(Na, Cl)-codoped CdTe (10^19.9 and 10^17.2 cm⁻³, respectively) grown at 650 °C and an anion share of 1 by VASP (PBEsol) -> log10 of the hole concentration in cm⁻³ 19.10, compensating charge density (log10 of the value in cm⁻³) 18.98, log₁₀ of the solubility C_sol in cm⁻³ 14.63, dopant supersaturation 0.217 eV
(Be, Te)-codoped GaAs (10^20.3 and 10^18.2 cm⁻³, respectively) grown at 900 °C and an anion share of 0.77 by VASP (PBEsol) -> log10 of the hole concentration in cm⁻³ 20.30, log₁₀ of the solubility C_sol in cm⁻³ 20.84, dopant supersaturation -0.368 eV
Si with 5% Ge, doped with 10^16.1 cm⁻³ In, grown at 580 °C by HSE with exchange set by host (25% Si, 33% Ge) -> log10 of the hole concentration in cm⁻³ 16.01, acceptor ionization energy 0.126 eV
as-grown Ge:Ga (Ga concentration 10^20.5 cm⁻³, growth at 900 °C) by VASP (PBEsol) -> log10 of the hole concentration in cm⁻³ 20.50, acceptor ionization energy 0.00790 eV, log₁₀ of the solubility C_sol in cm⁻³ 20.96
zinc-doped GaAs with a dopant concentration of 10^19 cm⁻³, annealed at 450 °C after growth at 850 °C, an anion share of 0.5 and a hydrogen partial pressure of 10^−1 bar by our DFT code (r2SCAN) -> log10 of the hole concentration in cm⁻³ 19.00, acceptor ionization energy 0.0222 eV, log₁₀ of the solubility C_sol in cm⁻³ 20.62, dopant supersaturation -0.826 eV
GaAs:Zn ([Zn] = 10^17.9 cm⁻³, growth temperature 750 °C, anion share 0.5) by VASP (PBEsol with hybrid band edges) -> log10 of the hole concentration in cm⁻³ 17.83, acceptor ionization energy 0.0223 eV, dopant supersaturation -0.786 eV
BP:Be ([Be] = 10^18.8 cm⁻³, growth temperature 1100 °C, anion share 0.24) by VASP (PBEsol with hybrid band edges) -> log10 of the hole concentration in cm⁻³ 18.52, acceptor ionization energy 0.0792 eV, log₁₀ of the solubility C_sol in cm⁻³ 19.09, dopant supersaturation -0.159 eV
lithium-doped SnSe with a dopant concentration of 10^19 cm⁻³, annealed at 275 °C after growth at 400 °C, an anion share of 1 and a hydrogen partial pressure of 10^−2.5 bar by our DFT code (r2SCAN) -> log10 of the hole concentration in cm⁻³ 19.76, compensating charge density (log10 of the value in cm⁻³) 12.29, log₁₀ of the solubility C_sol in cm⁻³ 19.83, dopant supersaturation -0.143 eV